Calculated properties

rhombohedral Hf2ZrN2(11-20) surface (space group R3m), 9.6 Å slab
functional: r²SCAN
surface energy: 2.38 J m⁻²

hexagonal Pd3In(0001) surface (space group P6_3/mmc), 11.3 Å slab
functional: DFT-LDA
remark: doubtful: it includes the strain energy of another functional's geometry
surface energy: 1.67 J m⁻²

orthorhombic Nb3B4(100) surface (space group Immm), 7.8 Å slab
functional: HSE
remark: doubtful: it includes the strain energy of another functional's geometry
surface energy: 3.44 J m⁻²

tetragonal Pt5NiGeSi2(100) surface (space group I-4m2), 7.8 Å slab
functional: r²SCAN
surface energy: 1.49 J m⁻²

hexagonal Hf3Cu4Si2(10-10) surface (space group P-62m), 5.4 Å slab
functional: HSE
remark: doubtful: it includes the strain energy of another functional's geometry
surface energy: 2.44 J m⁻²

hexagonal Ni3In2(10-11) surface (space group P6_3/mmc), 8.5 Å slab
functional: HSE
remark: doubtful: it includes the strain energy of another functional's geometry
surface energy: 1.30 J m⁻²

hexagonal Sc3RhAl3Si2(10-10) surface (space group P-62m), 22.8 Å slab
functional: HSE
remark: doubtful: it includes the strain energy of another functional's geometry
surface energy: 1.56 J m⁻²

trigonal Rb2LiTiCl6(10-10) surface (space group P-3m1), 6.0 Å slab
functional: GGA-PBEsol
surface energy: 0.11 J m⁻²

cubic LaPt(110) surface (space group Fm-3m), 12.6 Å slab
functional: CHGNet 0.3.0 (machine-learned potential)
surface energy: 0.69 J m⁻²

hexagonal Mn4AuC2As(11-20) surface (space group P-6m2), 5.9 Å slab
functional: r2SCAN+rVV10
remark: doubtful: it includes the strain energy of another functional's geometry
surface energy: 1.79 J m⁻²

monoclinic CaBiO2Cl(010) surface (space group P2_1/m), 10.2 Å slab
functional: SCAN+rVV10
remark: doubtful: it includes the strain energy of another functional's geometry
surface energy: 0.73 J m⁻²

orthorhombic Ag2In(001) surface (space group Cmcm), 9.6 Å slab
functional: r²SCAN
surface energy: 0.66 J m⁻²

cubic YRuRhSn(110) surface (space group F-43m), 6.9 Å slab
functional: DFT-LDA
remark: doubtful: it includes the strain energy of another functional's geometry
surface energy: 1.78 J m⁻²

orthorhombic IrGaGe2(110) surface (space group Cmcm), 10.7 Å slab
functional: GGA-PBEsol
surface energy: 1.35 J m⁻²

tetragonal FeCoNi(110) surface (space group P4/mmm), 3.5 Å slab
functional: MEAM (force field)
surface energy: 2.01 J m⁻²

cubic MgPtCuIn(110) surface (space group F-43m), 9.0 Å slab
functional: HSE
remark: doubtful: it includes the strain energy of another functional's geometry
surface energy: 0.96 J m⁻²

hexagonal CaPt2In(10-10) surface (space group P6_3/mmc), 11.8 Å slab
functional: SevenNet-0 (machine-learned potential)
surface energy: 1.01 J m⁻²

HfTaC2 (space group P4/nmm), (110) surface, 6.8 Å film
functional: MACE-MPA-0 (machine-learned potential)
surface energy: 1.95 J m⁻²

monoclinic AuCuSeS3(001) surface (space group P2_1/m), 7.6 Å slab
functional: HSE
surface energy: 0.14 J m⁻²

YAu4Sn (space group P4/mmm), (110) surface, 10.3 Å film
functional: HSEsol
remark: doubtful: it includes the strain energy of another functional's geometry
surface energy: 0.78 J m⁻²

tetragonal MgLaRhSi2(100) surface (space group I-4m2), 4.1 Å slab
functional: HISS
remark: doubtful: it includes the strain energy of another functional's geometry
surface energy: 1.30 J m⁻²

trigonal LaAu2ZnAl2(11-20) surface (space group P-3m1), 6.6 Å slab
functional: GGA-PBEsol
surface energy: 1.18 J m⁻²

tetragonal CaRhSb2(100) surface (space group P4/nmm), 6.5 Å slab
functional: BLYP
surface energy: 0.56 J m⁻²

orthorhombic Pt5In2(110) surface (space group Cccm), 11.9 Å slab
functional: PET-MAD-S 1.6 (machine-learned potential)
surface energy: 1.26 J m⁻²

tetragonal RbIn4I5(100) surface (space group I4/m), 10.9 Å slab
functional: DFT-LDA
surface energy: 0.16 J m⁻²

TaCuGe (space group Pnma), (001) surface, 3.7 Å film
functional: GGA-PBEsol
surface energy: 2.04 J m⁻²

Au6Ag5Cu (space group Immm), (001) surface, 12.1 Å film
functional: DFT-LDA
remark: doubtful: it includes the strain energy of another functional's geometry
surface energy: 1.54 J m⁻²

rhombohedral NbNi3(0001) surface (space group R-3m), 12.8 Å slab
functional: GGA-PBEsol
surface energy: 2.37 J m⁻²

tetragonal NbIr8(110) surface (space group I4/mmm), 11.6 Å slab
functional: TM
remark: doubtful: it includes the strain energy of another functional's geometry
surface energy: 3.42 J m⁻²

monoclinic Ag2Zn8Ga(100) surface (space group C2/m), 13.4 Å slab
functional: GGA-PBEsol
surface energy: 1.17 J m⁻²

MgCdSTe (space group R3m), (11-20) surface, 4.3 Å film
functional: PET-MAD-S 1.6+D3(BJ) (machine-learned potential)
surface energy: 0.39 J m⁻²

monoclinic TaNi6Cu5(001) surface (space group P2/m), 6.1 Å slab
functional: r²SCAN
surface energy: 1.83 J m⁻²